| Compound | Symmetry | System | Functional | Remark | Result |
|---|---|---|---|---|---|
| aqueous cleavage of the Ga-O bond of Ga(OH)2(H2O)-OSn(OH)3 (a cluster model of an oxide of In, Ga, Zn or Sn, such as IGZO or ITO) by acid hydrolysis with H3O⁺ | - | hydrolysis in 1 M etchant with 3 extra explicit solvent waters | PBE0-D3(BJ)/SMD//B3LYP-D4 | this method missed its lab check; the change with temperature is unreliable; the metal has fewer neighbors than in many solids, so may react far more easily than its film; the metal may hold too few waters; ωB97M-V's barriers on metals are below measured ones; forms with a further bridge, which can be much lower, were left out | base-10 logarithm of the per-bond Eyring rate in s⁻¹ at 80 °C and an etchant concentration of 1 mol L⁻¹ 6.7; base-10 logarithm of the per-bond Eyring rate in s⁻¹ at 160 °C and an etchant concentration of 1 mol L⁻¹ 7.6 |
| 0.5 ML O(3-fold hollow)/Mo(110)-(2×1) | - | C atom (in CH3; bonded to 3 H, and to 2 Mo of the surface) of reacted InMe3 (split into CH3In (on Mo) and 2 × CH3 (on Mo)), 0.89 nm⁻² coverage | PBEsol ΔSCF on r²SCAN+rVV10 geometries | its lab check passed, but had no case like this; other products may be lower | C 1s binding energy (referenced to the Fermi level, calibrated to one measured line) 283.58 eV |
| Fe | Im-3m, no. 229 | sheared along [-1-11] on (112), cell otherwise free to relax | PBEsol | - | d(Fe–Fe) (most elongated Fe–Fe bond, shear strain γ = 17.5%) 3.086 angstrom; d(Fe–Fe) (most elongated Fe–Fe bond, shear strain γ = 19%) 3.110 angstrom; d(Fe–Fe) (most elongated Fe–Fe bond, shear strain γ = 21%) 3.143 angstrom; d(Fe–Fe) (most elongated Fe–Fe bond, shear strain γ = 24.5%) 3.199 angstrom |
| hydrogen-free silicon oxycarbide glass with 9 atomic percent carbon (simulated as Si42C10O64) | - | one H2O molecule, at the bottleneck of one simulation cell, within a ring of 7 Si, 2 C and 5 O, centered 1.54 Å from the nearest atom of the unperturbed glass, shortest contact H···O 1.69 Å | transition-state theory on r²SCAN+rVV10 | not checked against measurements; the glass is a bond-switching model; for the intact gas, which may also react with the glass; uncertain by an order of magnitude or more; a real film may be far more permeable | log10 of that cell's dilute-gas permeability in mol/(m s Pa) at 200 °C -24.9; log10 of that cell's dilute-gas permeability in mol/(m s Pa) at 400 °C -22.2; log10 of that cell's dilute-gas permeability in mol/(m s Pa) at 900 °C -19.4 |
| oxygen interstitial in a-Ga2O3 | - | at a site where it rests at charge 0 as a peroxide ion, with O bonded to Ga at 1.93 Å, Ga at 1.95 Å, and O bonded to Ga at 1.93 Å | HISS | a learned potential made the glass; not checked against measurements, and a related check on crystals missed; a single hole may be bound too weakly; one site in one model | effective electron correlation energy (U) -0.43 eV |
| H2S (one molecule) on hexagonal bilayer SiO2 (free-standing, no defects) | - | - | rev-vdW-DF2 on r²SCAN+rVV10 geometries | r2SCAN+rVV10 missed its lab check on the few such cases measured | E_ad at the equilibrium physisorption distance (negative means bound) -0.150 eV; energy at the in-pore minimum relative to the free gas 0.394 eV |
| Cu | Fm-3m | S trapped at a vacancy, S next to 12 Cu, including the vacancy's formation, S taken from S2 gas | r²SCAN+rVV10 on rescaled r²SCAN geometries | not checked against measurements | solution energy E_sol excluding zero-point energy -0.08 eV; solution energy including r2SCAN zero-point energy -0.08 eV |
| a-In–Ga–Zn–O with cation ratio In:Ga:Zn = 2:1:2 | - | Zn atom (bonded to 4 O at 1.94 to 2.01 Å), sample 3, generated by quenching, no defect introduced | HSE06 on r²SCAN geometries | such values missed their lab check; a learned potential made the glass; the sign means little, as η is near 1 | ⁶⁷Zn quadrupolar coupling constant C_Q -9.3 MHz |
| bare W(110) | - | reaction PhCOOH → C7H5O2* + H* (by C-H scission; PhCOOH = benzoic acid), 1.13 nm² cell, gas at 10 Pa | transition-state theory on r²SCAN+rVV10 | this method missed its lab check on sticking probabilities; with estimated vibrations | log10 of the attempt frequency for reaction from the adsorbed state in s⁻¹ at 250 °C 13.1; log10(k/s⁻¹) from the adsorbed state at 250 °C 4.6 |
| N dangling bond (backed by three Ga) near the interface of Si3N4 on the polar faces of GaN | - | 1.0 Å into the GaN from interface 2, the N face, (000-1), of GaN against Si3N4, total charge +1, reaction: N-H + H on an anion → bare N + H2 | HSE06 | one path at one site in one model; the bonds that change differ from those named; the end was held apart, and is no minimum; the H2 is bound to the site; a lower spin state wasn't relaxed; not checked against measurements | relative energy of the final state (zero = isolated neutral dangling bond + H2 gas + hole at E_V of GaN) -0.61 eV |
| baddeleyite-type HfO2 | - | Ti substituting for Hf, total magnetic moment 0 μB for q = 0 and 1 μB for q = -1 | r2SCAN | - | mass-weighted atomic displacement between the relaxed 0 and -1 charge states 1.51 amu^½ Å; maximum atomic displacement between charge states 0 and -1 0.13 angstrom |
| adsorbed Ir3 cluster on the basal plane of monolayer 1T-SnS2 | - | most stable isomer identified, with any surface reaction | r²SCAN+rVV10 | this method missed its lab check; it reacts with the surface, and a lower structure may well be missing; the program warned about an electronic state | energy released per atom when isolated adatoms aggregate into the cluster (positive if exothermic) 0.89 eV; formation energy per metal atom (reference: bulk metal) 1.01 eV; binding energy per atom relative to free atoms (positive = bound) 6.56 eV |
| oxygen vacancy (V_O) close to the interface between amorphous HfO2 and amorphous InGaZn4O7 | - | 0.8 Å into the amorphous HfO2 from interface 2, total charge +2, reaction: H in the O vacancy + H on a nearby anion → the vacancy + H2 | HSE06 | one path at one site in one model; the reactants have a lower arrangement; not checked against measurements | E_a (forward) 0.24 eV |
| silyl-transfer reaction IrCl3 + SiH4 → Ir(SiH3)Cl2 + HCl in the gas phase | - | - | r²SCAN-D4//ωB97X-D3(BJ) | not checked against measurements; strong spin-orbit coupling is left out | TS enthalpy at 298 K vs. separated reactants (triplet path, step 1 of 2) -109.4 kJ/mol |
| gaseous CoH2Cl | - | name: chlorodihydridocobalt | ωB97M-V//ωB97X-D3(BJ) | a ground state's spin is unsure; a species has a lower, rearranged form; spin-contaminated | Co 3d contribution to the orbital from which the electron is removed in vertical ionisation 91 %; Cl 3p contribution to the orbital from which the electron is removed in vertical ionisation 8 %; rms radius of the hole orbital for vertical ionization 0.9 angstrom |
| amorphous In-Ga oxide (In:Ga = 1:1) | - | In atom (bonded to 5 O; 3.50 Å from the defect) at an O vacancy holding one H (charge +1; as H on metal; the missing O was bonded to 1 In and 3 Ga; nearest metals Ga at 1.8 Å, In at 2.0 Å, Ga at 2.5 Å, Ga at 2.7 Å and Ga at 3.0 Å) | r2SCAN | not checked against measurements; a learned potential made the glass; without the cell's charged background, about 0.2 eV higher per unit of positive charge; with the core hole its sign may differ | In 1s XPS binding energy shift (initial-state approximation) referenced to the mean of all In sites in the defect-free film 0.31 eV; initial-state chemical shift of the In 1s XPS binding energy from the same atom's defect-free value -0.02 eV |
| SiCH2CHCH2(ads) → CH2CHCH2(ads) + Si(ads) on NiSi(111) (Ni/Si termination) | - | - | rev-vdW-DF2 | this method missed its lab check; a pose that displaces a surface atom is lower | activation energy from the adsorbed reactant 0.23 eV |
| wurtzite GaN | - | Fe substituting for Ga, total magnetic moment 5 μB for q = 0 and 4 μB for q = -1 | HSE06 | this level is far from its measurements; such barriers missed their lab check, and real ones can be far lower | ΔE_b for electron capture, q = 0 (classical, from potential energy curves along the configuration coordinate) 0.00 eV; activation barrier for capture of an electron at charge 0, Marcus model 0.00 eV; classical h⁺ capture barrier (CCD curve crossing, q_initial = -1) 2.19 eV; Marcus barrier for valence-band hole capture by the -1 charge state 2.20 eV |
| beta-Si3N4 | - | Si self-interstitial, total magnetic moment 0 μB for q = 0 and 1 μB for q = -1 | r2SCAN | the spin is unsure | mass-weighted atomic displacement between the relaxed 0 and -1 charge states 4.14 amu^½ Å; maximum atomic displacement between charge states 0 and -1 0.67 angstrom |
| FeBr⁻ + O dissociation channel of isolated FeOBr⁻ | - | - | ωB97M-V//ωB97X-D3(BJ) | not checked against measurements; unsure, as CCSD(T) disagrees | energy of dissociation at 0 K 5.44 eV |
| freestanding ZrO2 thin film with (111) surfaces and 4 cation layers derived from the cubic P-43m structure | - | adsorbate-free, no symmetry breaking allowed | HSE06 on r²SCAN+rVV10 geometries | not checked against measurements | energy of the parent bulk crystal relative to the bulk monoclinic (P21/c) phase 124.0 meV per cation |
| cyclo[C(CCH)CCHCHCH]* + O* → cyclo[C(CCH)CCCHCH]* + OH* on Ir(211) | - | - | rev-vdW-DF2 | not checked against measurements | Δ_rE for separately adsorbed species 0.76 eV |
| SiO2 on pseudomorphic Si0.75Ge0.25(001) with the in-plane lattice constant of Si | - | Si dangling bond (backed by two Si and one Ge, a centre of the Pb family) near the interface, 0.9 Å into the Si0.75Ge0.25 from interface 1, total charge 0, reaction: Si-H + H2O → Si-OH + H2 | HSE06 | one path at one site in one model; an end point may not be fully relaxed; the reactants have a lower arrangement; not checked against measurements | initial-state energy E_IS referenced to the isolated neutral passivated dangling bond and H2O(g) 0.23 eV |
| the gas-phase addition MoO2F2 + HCHO → Mo(HCOO)(OH)F2 | - | - | transition-state theory with Eckart tunneling on ωB97M-V//ωB97X-D3(BJ) | not checked against measurements; needs a change of spin, so may be far slower; may be far slower at low pressure | log10(k_∞/cm³ molecule⁻¹ s⁻¹) at 100 °C on the singlet surface -40.8; log10(k_∞/cm³ molecule⁻¹ s⁻¹) at 200 °C on the singlet surface -35.8; log10(k_∞/cm³ molecule⁻¹ s⁻¹) at 300 °C on the singlet surface -32.3; log10(k_∞/cm³ molecule⁻¹ s⁻¹) at 400 °C on the singlet surface -29.8 |